RbLiO6 [C2/m]; hybrid DFT (HSE06) (remark: without LO-TO splitting); highest phonon wavenumber at q = 0 (without LO–TO splitting): 1404 1/cm
tetragonal Sr₄MgAg [P4/mmm, No. 123], on the lattice of Ca4MgAg; DFT-PBEsol; phonon-limited in-plane resistivity ρ_ab at room temperature: 26.51 micro-ohm cm; phonon-limited resistivity along the c axis at room temperature: 34.68 micro-ohm cm; electron-phonon coupling constant λ: 0.313; average distance an electron travels between collisions at room temperature: 6.061 nm
cubic MnRhPtAl [F4̄3m, No. 216], on the lattice of MnCoPtAl; DFT (r2SCAN); D(E) averaged from about 0.2 eV below to about 0.2 eV above E_F: 0.276 states/eV per atom; average v_F: 6.846 10⁵ m/s; spin polarization near E_F: 33.81 %; maximum site-projected spin moment: 3.939 μ_B
tetragonal Zr₄Hf₄SiGe₃ [I4mm, No. 107], on the lattice of Zr4Ti4SiGe3; hybrid DFT (HSE06); theoretical band gap: 0.00 eV
trigonal MnSeF [P3m1, No. 156]; LDA (VWN); D(E) averaged from about 0.2 eV below to about 0.2 eV above E_F: 0.373 states/eV per atom; average v_F: 2.906 10⁵ m/s; spin polarization near E_F: 91.38 %; maximum site-projected spin moment: 3.736 μ_B
In3BiSb4O12 [P1]; DFT-PBEsol; harmonic mean of the directional hole effective masses: 1.461 m₀; isotropic shear modulus μ (Hill approximation): 18.17 GPa; polycrystalline Young's modulus (Hill): 43.29 GPa; frequency of the highest optical mode at Γ in the computed cell: 682.5 1/cm; polycrystalline Poisson's ratio ν (Hill average): 0.191; v_L (polycrystal): 2.894 km/s
tetragonal Hf₂ZrCuN [P4/mmm, No. 123]; DFT (r2SCAN); ρ × λ parallel to the c axis: 14.40 10⁻¹⁶ Ω m²
tetragonal Ca₂SiTe₄ [I4̄2m, No. 121]; BLYP+U; direction-averaged optical dielectric constant: 4.976; direction-averaged n(0): 2.231
orthorhombic AuInSn [Ima2, No. 46]; PET-OMat-S (machine-learned potential); volume per atom: 23.8 A^3/atom
tetragonal Cu₅Ni [P4/mmm, No. 123]; PBEsol+DMFT; theoretical band gap: 0.00 eV
rhombohedral Y₆WO₁₂ [R3̄, No. 148], -1.5% biaxial strain in the (11-20) plane; DFT (r2SCAN); lowest zone-center optical phonon frequency (negative if imaginary): 111.2 1/cm; direction-averaged optical dielectric constant: 4.232; direction-averaged n(0): 2.057
Mg4Rh3Cu [R-3m]; DFT (r2SCAN); volume per atom: 14.7 A^3/atom
Al4PAsSb2 [P3m1]; hybrid DFT (HSE06); enthalpy of formation: -0.41 eV atom⁻¹
PbHg2ZnTe4 [P3m1]; PET-OMat-S+D3(BJ) (machine-learned potential); enthalpy of formation: -0.14 eV atom⁻¹
tetragonal TiTaCu₂Ge₄ [P4mm, No. 99]; PET-OMat-S (machine-learned potential); enthalpy of formation: -0.25 eV atom⁻¹
orthorhombic V₂Ni₂PtPd [Pmm2, No. 25], -1.5% biaxial strain in the (100) plane; DFT-PBEsol; lowest zone-center optical phonon frequency (negative if imaginary): 81.44 1/cm